A neutral F vacancy in a sheet of ZrP2O6F2 (33-atom cell) was studied in r²SCAN+D3(BJ)-ATM, where its computed largest Eg near the Fermi energy equals 2.606 eV and its computed ε(lowest unoccupied) − ε(highest occupied) equals 2.606 eV.

NiTi2O5 in Cmcm was studied in r²SCAN+rVV10, where its computed VBM–CBM gap equals 1.51 eV.

Within DFT (PBEsol), Ru4PdSi5 in P4/mmm, No. 123 is found to have a K0 of 251 GPa.

Cu replacing Pd (Cu_Pd) (site 2 of 4) in PtPd9Au2 in P4/mmm, No. 123 (1 in 18) was studied in r²SCAN+rVV10+SOC, where its density of electronic states g(E) within roughly 0.4 eV on either side of the Fermi level equals 1.291 states/eV per atom.

Within r2SCAN meta-GGA, the (11-20) surface of Ni2Cu4Al in R3m (5.1 Å film) is found to have a vacuum work function of 4.35 eV.

Within BLYP, the TaAu2Cu(110) surface in P4/mmm, No. 123 (8.2 Å film) is found to have a vacuum work function of 4.01 eV.

Within DD-r²SCANH, Bi substituting for S in CsGdS2 in P63/mmc (1 in 16) (remark: doubtful) is found to have a computed largest Eg near the Fermi energy of 0.882 eV and a net spin magnetisation per cell of 55 μB.

Within WC, the (100) surface of La2Ni2In in P4/mbm (11.3 Å film) is found to have a density of electronic states g(E) within roughly 0.2 eV on either side of the Fermi level of 0.795 states/eV per atom.